With rev-vdW-DF2, we obtain for the band of the antisymmetric Hf-N stretch of N bonded to two C and Hf (mixed with the rock of CH3 bonded to N; symmetric N-C stretch of CH3 bonded to N; 2 modes per cell) at the reacting site after the step O-H* + Hf(NMe2)4 → O-Hf(NMe2)3* + HNMe2 on β-Si3N4(0001) with OH and NH coverages of 6.0 and 6.0 nm⁻² (1.5 nm² cell) (remark: the product may have lower forms) a mean bond distance of the stretching bonds of 2.022 Å. Calculations on Cl_O–O_i in alpha-aluminum(III) oxide (space group R-3c, #167) (charge 0, spin 1/2, about C1 symmetry, nucleus: O with 4 Al at 1.82 to 2.02 Å, 3.95 Å from the atom with the most spin) with hybrid DFT (HSE06) (remark: this charge is never the stable one) yield a spin-up minus spin-down p occupation in the atom's PAW sphere of 0.028 electrons. Calculations on In_Zn substitutional defect at a 30° Shockley partial with Zn core in zinc monoselenide (space group F-43m, #216) (Burgers vector 1/6⟨112⟩, line along ⟨110⟩, glide plane (111), core structure: glide set, unreconstructed, one defect per 16.0 Å of line) with DFT (r2SCAN) (remark: not checked against measurements; includes the potential of a charged line, which depends on the cell) yield an ε(+1/-1) − E_VBM,bulk at the core of 0.80 eV. With PBEsol ΔSCF on r²SCAN+rVV10 geometries, we obtain for a surface Si atom (bonded to 3 Si, and to I of the adsorbate; 0.4 Å below the adsorbate-free surface's top heavy atom; one of 3 alike) beside intact adsorbed TiI4 on bare Si(100) p(2×2) surface with tilted dimers (coverage 0.85 per nm²) (remark: its lab check passed, but had no case like this; at best metastable, as a reacted form is lower; less sure, as electrons probably drifted into a level that the hole pulls down) a binding energy Eb of the silicon 2p3/2 level with respect to the vacuum level of the surface without adsorbates (calibrated to one measured line) of 104.88 eV and a XPS chemical shift of Si 2p3/2 from the substrate component of 0.54 eV. With HSE06 on r²SCAN geometries, we obtain for an O atom (bonded to 1 In and 2 Ga; 3.07 Å from the defect) at an O vacancy (charge 0; the missing O was bonded to 2 In and 2 Ga; nearest metals Ga at 1.6 Å, In at 2.1 Å, Ga at 2.2 Å, In at 2.4 Å and Ga at 3.4 Å) in amorphous In-Ga oxide (In:Ga = 2:1) (remark: such values missed their lab check; a learned potential made the glass; the structure isn't a minimum in HSE06) an electric quadrupole coupling constant C_Q of the O-17 nucleus of 5.28 MHz. With DFT (r2SCAN), we obtain for Cr substituting for Al at the Σ3 (111)[1-10] symmetric tilt grain boundary in CsCl-type RuAl (substituting on the most compressed Al site, one solute atom per 0.62 nm²) (remark: not checked against measurements) a segregation energy E_seg (zero: solute substituting in bulk RuAl, negative: bound) of 0.05 eV. With DFT (r2SCAN), we obtain for P_i in zinc blende gallium monophosphide (net spin 1 μB at charge 0 and 0 μB at charge -1) (remark: such values missed their lab check) a photoluminescence linewidth at 0 K for recombination of a valence-band hole with the defect in charge state -1 of 0.12 eV. Calculations on an O atom (bonded to 4 Zn; 2.86 Å from the defect) at an O vacancy with one H 4.0 Å away (charge -1; as H on metal; the missing O was bonded to 1 In, 1 Ga and 1 Zn; the metals nearest to the vacant site are Ga at 1.4 Å, In at 1.7 Å, Zn at 2.2 Å, Zn at 3.3 Å and In at 3.5 Å) in InGaZnO4 with an amorphous structure with LAK on r²SCAN geometries (remark: such values missed their lab check; a learned potential made the glass; metals trap two of the electrons, and in HSE06 such forms are almost never as stable as charge +1) yield an electric quadrupole coupling constant C_Q of the O-17 nucleus of 2.34 MHz. Calculations on Mg migration by the interstitial mechanism in ZrC (space group Fm-3m) with DFT (r2SCAN) yield a q_Bader(Mg) at the transition state of 1.53 e, a m_Mg at the TS of 0 μB, a defect relaxation volume in the saddle-point configuration of 20.0 Å^3, a nearest magnesium-carbon distance at the transition state of 1.93 Å and a nearest magnesium-zirconium distance at the transition state of 2.22 Å. Calculations on the etch step HBr(g) → Br (on 1 Ta) + H (on 1 N) (HBr splitting its H-Br bond, starting over Ta and N) on bare cubic TaN(100), distorted (1.54 nm² cell) with r²SCAN+rVV10 (remark: not checked against measurements; no saddle was found; the ideal slab's distortion is peculiar to this cell) yield a forward activation energy, relative to the initial state (IS) of 0.00 eV. Calculations on Mg_Si–V_O in alpha-quartz silicon(IV) oxide (space group P3_221, #154) (net spin 0 μB at charge 0 and 1 μB at charge -1, in a metastable form at charge -1) with HISS (remark: such values missed their lab check) yield a vertical excitation energy from the defect level to the CBM, initial charge state -1 of 5.84 eV and a vertical emission energy for recombination of a valence band hole with the defect in charge state -1 of 3.13 eV. With r²SCAN+rVV10, we obtain for zinc blende GaN with Sr on 16.7% of the cation sites and Sn on 16.7% of the cation sites (stress-free, one quasi-random Ga32Sr8Sn8N48 cell) (remark: not checked against measurements) a lattice parameter a of 4.728 Å. With HISS, we obtain for Se_O in bixbyite diindium trioxide (space group Ia-3, #206) (net spin 1 μB at charge +1 and 0 μB at charge 0) (remark: one charge is never the lowest (negative U)) a mass-weighted atomic displacement between the relaxed +1 and 0 charge states of 4.96 amu^½ Å and a ΔR_max between charge states +1 and 0 of 0.39 Å. Calculations on Zn_Y in cubic yttrium sesquioxide (space group Ia-3, #206) (charge -2, spin 1/2, on the Y site with 6 O at a mean 2.28 Å, about C1 symmetry) with hybrid DFT (HSE06) (remark: this charge is never the stable one) yield a total net spin on oxygen atoms of 0.38 electrons, a total net spin on yttrium atoms of 0.28 electrons and a total net spin on zinc atoms of 0.34 electrons. With LAK ΔSCF on r²SCAN geometries, we obtain for a Ga atom (neighbours O at 1.85, 1.87, 1.87 and 1.90 Å; nearest metal Ga at 2.97 Å; 2.41 Å from the defect) at interstitial H (charge +1; as a hydroxyl; nearest metals Ga at 2.4 Å, Ga at 2.7 Å, Ga at 3.1 Å, Ga at 3.3 Å and Ga at 3.3 Å) in Ga2O3 with an amorphous structure (remark: not checked against measurements; a learned potential made the glass; without the cell's charged background, about 0.2 eV higher per unit of positive charge) a Ga 2p core-level binding energy shift relative to the Ga average in the defect-free film of 0.72 eV. Calculations on fluorine at the Σ17 (530)[001] symmetric tilt boundary of bcc W (most stable interstitial site, one solute atom per 0.88 nm²) with DFT (r2SCAN) (remark: this method missed its lab check) yield a segregation energy from substitutional solution in bulk tungsten (negative when the solute is bound) of -3.06 eV.